[PBE] SbNbS4 (Cmmm): density of states within about 0.2 eV of the Fermi energy = 0.296 states/eV per atom
[r2SCAN] TaNbW5Mo (R3m) (remark: doubtful): density of states within about 0.2 eV of the Fermi energy = 0.361 states/eV per atom
[rev-vdW-DF2] trigonal GaNbC₂ (P3̄m1): density of states within about 0.2 eV of the Fermi energy = 0.120 states/eV per atom
[PBE+D3(BJ)] trigonal NbSnTiS₆ (P3m1): density of states within about 0.2 eV of the Fermi energy = 0.298 states/eV per atom
[LDA] 1T-nickel ditelluride: density of states within about 0.2 eV of the Fermi energy = 0.539 states/eV per atom, average vF = 5.983 10⁵ m/s
[PBE+D3(BJ)] trigonal TiHf₂Se₄Te₂ (P3m1), biaxially strained by +0.8% in the (0001) plane (remark: doubtful): density of states within about 0.2 eV of the Fermi energy = 0.237 states/eV per atom
[PBE] MnP-type platinum silicide, [100] axis strained by +2%, remaining dimensions unchanged: density of states within about 0.2 eV of the Fermi energy = 0.240 states/eV per atom
[PBEsol] cubic NbSrO₃ (Pm3̄m), fixed SrFeO₃ cell (remark: doubtful): density of states within about 0.2 eV of the Fermi energy = 0.187 states/eV per atom
[PBE] trigonal Nb₂Se₃Te (P3m1), biaxially strained by +2% in the (0001) plane: density of states within about 0.2 eV of the Fermi energy = 0.944 states/eV per atom
[PBEsol+SOC] SnWS₄, two-dimensional (2D) nanosheet (remark: doubtful): density of states within about 0.2 eV of the Fermi energy = 0.273 states/eV per atom
[RPBE] γ-titanium monohydride (P4₂/mmc): density of states within about 0.2 eV of the Fermi energy = 0.547 states/eV per atom, average vF = 2.565 10⁵ m/s
[WC] Pd3CuIn2 (P-6m2), at 12 GPa: density of states within about 0.2 eV of the Fermi energy = 0.321 states/eV per atom
[PBE] trigonal MoNbTi₂N₄ (P3m1), +1% [11̄00] uniaxial strain: density of states within about 0.2 eV of the Fermi energy = 0.653 states/eV per atom, E_strained − E_unstrained = 1.080 meV atom⁻¹, tension-positive uniaxial stress = 3.618 GPa
[r2SCAN+rVV10] trigonal Pt₃TeSe₅ (P31m), +3% [112̄0] uniaxial strain: density of states within about 0.2 eV of the Fermi energy = 0.246 states/eV per atom
[PBEsol] hexagonal Mo₂WTaP₄ (P6̄m2): density of states within about 0.2 eV of the Fermi energy = 0.807 states/eV per atom
[PBE] TlGaBi2 (P4/mmm), +0.8% uniaxial strain along [100]: density of states within about 0.2 eV of the Fermi energy = 0.471 states/eV per atom, E_strained − E_unstrained = 0.184 meV atom⁻¹, tension-positive uniaxial stress = 0.060 GPa